Calculations on As_{Ga} in α-gallium mononitride (minimum-energy configuration at every charge state) with DD-r²SCAN (remark: not checked against measurements) yield a relaxation volume (charge +2, Fermi level at the valence band top) of 0.2 Å³, a relaxation volume (charge +2, Fermi level at the conduction band bottom) of 12.3 Å³, a slope of the formation energy with tensile biaxial strain in the (001) plane (charge +2, Fermi level at the valence band top) of -63 meV/% and a slope of the formation energy with tensile strain under uniaxial stress along [100] (charge +2, Fermi level at the valence band top) of -21 meV/%.